First-principles data

orthorhombic Ba2Mn2FeCoP4 (C222, #21), at a pressure of 6 GPa by DFT-PBEsol -> lowest optical phonon at the zone centre (negative if imaginary) 108.7 cm⁻¹
O (P42/mnm) by rVV10 -> lowest optical phonon at the zone centre (negative if imaginary) -30.82 cm⁻¹
zinc-blende GaSb (F-43m), +2.4% biaxial strain in the (111) plane by DFT-r2SCAN -> lowest optical phonon at the zone centre (negative if imaginary) 209.3 cm⁻¹, mean lattice thermal conductivity at 300 K 28.09 W/(m K), lattice thermal conductivity across the c axis at 300 K 26.96 W/(m K), lattice thermal conductivity along the c axis at 300 K 30.36 W/(m K), mean lattice thermal conductivity at 300 K with a single isotope of each element 28.74 W/(m K); vs measured: GaSb (F-43m): thermal conductivity = 36 W/(m K) (1.5e+17 carriers per cm³, 300 K, p-type); unstrained GaSb (cubic, F-43m): thermal conductivity = 0.33 W/(cm K) (300 K); unstrained GaSb (zincblende, F-43m): thermal conductivity = 0.33 W/(cm K), or 33 W/(m K)
tetragonal MgCu2SbS4 (I-42m, #121) by PET-OMat-S (machine-learned potential) -> lowest optical phonon at the zone centre (negative if imaginary) 57.42 cm⁻¹
monoclinic HgSc2Se2Te2 (C2, #5) by DFT-PBEsol -> lowest optical phonon at the zone centre (negative if imaginary) 22.55 cm⁻¹
stannite Ag2CdSnS4 by DFT (LDA) -> lowest optical phonon at the zone centre (negative if imaginary) 36.80 cm⁻¹
2H-elemental silver, under +2.25% shear between [11-20] and [0001] by EAM (force field) -> lowest optical phonon at the zone centre (negative if imaginary) 77.43 cm⁻¹
hexagonal Al2InP3 (P6_322, #182), under biaxial strain of -2.4% in the (10-10) plane by GFN1-xTB (tight binding) -> lowest optical phonon at the zone centre (negative if imaginary) 69.03 cm⁻¹
monoclinic Cs2TiF4Cl2 (C2/m, #12), at a pressure of 3 GPa by DFT-r2SCAN -> lowest optical phonon at the zone centre (negative if imaginary) 49.86 cm⁻¹
tetragonal titanium monosilicide (TiSi) (P4/mmm, #123) by DFT-r2SCAN -> lowest optical phonon at the zone centre (negative if imaginary) 228.5 cm⁻¹
tetragonal SrAuIn2Ge (I4mm, #107) by PET-OMat-S (machine-learned potential) -> lowest optical phonon at the zone centre (negative if imaginary) 50.09 cm⁻¹
trigonal Y3Sc2AlN6 (P3m1, #156) by PET-OMat-S (machine-learned potential) -> lowest optical phonon at the zone centre (negative if imaginary) 82.71 cm⁻¹